Calculated properties

crystal & symmetry & theory & remark & result \\
\hline
RaGa2O4 (10-10) & P6_3 & r²SCAN & perhaps lowered by a distortion & surface energy 1.2 J/m2 \\
Y5ZrN6 & C2/m & r²SCAN & - & share of the positive part of the expansion at 300 K that modes with a negative Grüneisen parameter cancel, by r2SCAN 0.00 %; mean linear thermal expansion at 300 K in the full quasi-harmonic approximation by r2SCAN 8.2 10⁻⁶/K \\